First-principles data

According to GGA-PBEsol, ordered TiSi₀.₇₅Ge₀.₂₅ [P2/m, monoclinic] (-1.6% uniaxial strain along [001]) has a calculated electronic band gap of 0.00 eV.